Computed values

[PW6B95-D3(BJ)//ωB97X-D3(BJ)] product complex of the gas-phase ligand exchange Ir(acac)(CO)2 + AlH3 → IrH(CO)2 + AlH2(acac), singlet; acac: acetylacetonate (remark: not checked against measurements): H − H(separated reactants) at 298 K = -141.0 kJ mol⁻¹
[ωB97M-V//ωB97X-D3(BJ)] reactant complex of the gas-phase reaction HfCp2Cl2 + C6H5OH → Hf(OC6H5)CpCl2 + CpH, singlet; second reactant: a molecular model of a phenolic hydroxyl; surface modeled: an oxidised carbon mask, or a resist (remark: not checked against measurements): H − H(separated reactants) at 298 K = -37.7 kJ mol⁻¹
[ωB97M-V//ωB97X-D3(BJ)] the reactant complex of the gas-phase protolysis TiF4 + HN(CH3)2 → Ti(N(CH3)2)F3 + HF, singlet (remark: not checked against measurements): H − H(separated reactants) at 298 K = -92.7 kJ mol⁻¹
[ωB97M-V//ωB97X-D3(BJ)] the reactant complex of the gas-phase reaction WCl5 + SiH3NHSiH3 → W(N(SiH3)2)Cl4 + HCl, doublet; second reactant: a molecular model of an imide bridge; surface modeled: silicon nitride (remark: not checked against measurements; strong spin-orbit coupling is left out): H − H(separated reactants) at 298 K = -77.3 kJ mol⁻¹
[ωB97M-V//ωB97X-D3(BJ)] entrance-channel complex of the gas-phase TiF₄ + SiCl₃ → TiF₃ + SiCl₃F abstraction, doublet (remark: not checked against measurements): H − H(separated reactants) at 298 K = -9.2 kJ mol⁻¹
[PBE0-D3(BJ)//ωB97X-D3(BJ)] product complex of the gas-phase ligand exchange InCp + Al(CH3)3 → In(CH3) + Al(CH3)2Cp, singlet (remark: not checked against measurements): H − H(separated reactants) at 298 K = 47.0 kJ mol⁻¹
[r²SCAN-D4//ωB97X-D3(BJ)] intermediate of the gas-phase oxidative addition RhCp + Si2H6 → Rh(SiH3)2Cp, triplet, with both the old and the new bonds (remark: not checked against measurements): H − H(separated reactants) at 298 K = -176.4 kJ mol⁻¹
[PW6B95-D3(BJ)//ωB97X-D3(BJ)] pre-reaction complex of the gas-phase ligand exchange GaF₃ + Al(CH₃)₂Cl → GaClF₂ + Al(CH₃)₂F, singlet (remark: not checked against measurements): H − H(separated reactants) at 298 K = -176.6 kJ mol⁻¹
[PBE0-D3(BJ)//ωB97X-D3(BJ)] product complex of the gas-phase ligand exchange Al(CH3CH(CH3)O)(CH3)2 + AlH3 → AlH(CH3CH(CH3)O)(CH3) + AlH2(CH3), singlet (remark: not checked against measurements): H − H(separated reactants) at 298 K = -196.4 kJ mol⁻¹
[ωB97M-V//ωB97X-D3(BJ)] pre-reaction complex of the gas-phase ligand exchange SiHCl₃ + AlI₃ → SiCl₃I + AlHI₂, singlet (remark: not checked against measurements): H − H(separated reactants) at 298 K = -29.8 kJ mol⁻¹
[ωB97M-V//ωB97X-D3(BJ)] reactant complex of the gas-phase oxidative addition Ru(dmbd)(CO)2 + Si2H6 → Ru(SiH3)2(dmbd)(CO)2, singlet; dmbd: 2,3-dimethylbutadiene (remark: not checked against measurements): H − H(separated reactants) at 298 K = -114.5 kJ mol⁻¹
[r²SCAN-D4//ωB97X-D3(BJ)] complex of ZrCl₃I with AlClI₂ formed when ZrCl₄ and AlI₃ exchange ligands in the gas phase, singlet (remark: not checked against measurements): H − H(separated reactants) at 298 K = -75.4 kJ mol⁻¹